Calculated properties

Formula & System & Functional & Remark & net Si deposition per ALD cycle at 300 °C [atoms/nm²] & net Ti deposition per ALD cycle at 300 °C [atoms/nm²] \\
\hline
thermal atomic layer deposition of TiSi$_{2}$ from TiBr$_{4}$ followed by SiH$_{2}$I$_{2}$ on the Si/Ti-terminated (131) surface of C54-TiSi$_{2}$ (indexed with a < b < c) & doses: 10 Pa for 2 s then 100 Pa for 10 s, with 5 s purges & a mean-field microkinetic model on RPBE//rev-vdW-DF2 (worse than guessing on published processes) & this model missed its lab check; some by-products' volatility is assumed; self-limited growth & 0.32 & 0.16 \\